Simulation summary

Within DFT (PBE), L12 Ag3Mg is found to have a mean density of states in a window of roughly ±0.2 eV centred on E_F of 0.297 states/eV per atom.